Q: What does DFT-PBEsol give for Rb2VF2Br4 (I4/mmm)?
A: The largest spin moment on one atom is 0.931 μB.